Simulation summary

InP by DFT-LDA => calculated band gap 0.59 eV [lab value: band gap = 1.35 eV (300 K)]
Mn3Co3Ga2 (P-4m2) by PET-OMat-S (machine-learned potential) => bulk elastic modulus 120 GPa
RuNiCu$_{2}$ (P4/mmm, No. 123), at p = 6 GPa by revPBE => mean density of states in a window of roughly ±0.2 eV centred on E$_{F}$ 1.262 states/eV per atom
SrSnN$_{2}$ (P4/nmm, No. 129) by MACE-MPA-0 (machine-learned potential) (remark: doubtful: the cell is unstable against strain in DFT) => second-order elastic constant C$_{11}$ 105.9 GPa, second-order elastic constant C$_{12}$ 114.8 GPa, second-order elastic constant C$_{13}$ 50.54 GPa, second-order elastic constant C$_{33}$ 130.1 GPa, second-order elastic constant C$_{44}$ 30.25 GPa